compound	space group	system	functional	remark	result
Al	P31m	In substituting for Al (site 1 of 4), 1 in 54	MVS	doubtful	average DOS within approximately ±0.4 eV of the Fermi level 0.415 states/eV per atom
PtPdTe2Se2	Pc	(010) surface, 13.0 Å film	HISS+SOC	-	vacuum work function 4.55 eV
Y5PdAl4	P4/mmm	(110) surface, 5.0 Å film	DFT (r2SCAN)	-	computed VBM–CBM gap 0.00 eV
TaW2Mo	Fm-3m, no. 225	neutral Ta vacancy defect (Vac_Ta), 32-atom simulation cell, with respect to the elemental phases	AM05	doubtful: it includes the strain energy of another functional's geometry	energy of formation 5.05 eV
TiVCrMn	P4mm	Fe substituting for Mn, 1 in 8	DFT (r2SCAN)	-	energy of substitution -0.20 eV
SrAg2GaS4(100) surface	I-42m, no. 121	film thickness 10.1 Å	HISS	-	vacuum work function 6.73 eV
Ti6PtAu	Pm-3, no. 200	Pd dopant on an Au site (Pd_Au), 1/4 substitution	hybrid DFT (HSE06)	doubtful: it includes the strain energy of another functional's geometry	energy of substitution -0.06 eV
CaYCuTe3(010) surface	P21/m, no. 11	film thickness 6.3 Å	HSE12s	-	computed VBM–CBM gap 0.93 eV
Ti3Pd	Pm-3n, no. 223	Cd dopant on a Pd site (Cd_Pd), 1/8 substitution	r2SCAN+SOC	-	average DOS within approximately ±0.4 eV of the Fermi level 1.224 states/eV per atom
W2Rh9Ga	P4/mmm, no. 123	Ta dopant on a W site (Ta_W), 1/8 substitution	GAM	doubtful: it includes the strain energy of another functional's geometry	energy of substitution -1.28 eV
ZnBi2F8	C2/m, no. 12	-	WC	-	m_e* 1.13 mₑ
TaWCr2(110) surface	Fm-3m, no. 225	film thickness 8.6 Å	hybrid DFT (HSE06)	doubtful: it includes the strain energy of another functional's geometry	specific surface energy 3.46 J m⁻²